DFT results

When Ga on Hf's site next to interstitial H in HfZrO4 (Pc) (polar orthorhombic phase, Hf and Zr in alternate (001) planes, charge +1, spin 1/2, about C1 symmetry, nucleus: Hf with 7 O at 2.02 to 2.23 Å, 2.02 Å from the atom with the most spin) is calculated with DFT-HSE06 (remark: a lower, rearranged state exists; the isotropic part lacks core polarization), the ¹⁷⁷Hf A-tensor eigenvalue of smallest magnitude is -24.5 MHz, the ¹⁷⁷Hf principal hyperfine coupling constant (middle by magnitude) is -25.9 MHz and the hafnium-177 hyperfine interaction tensor eigenvalue farthest from zero is -27.1 MHz.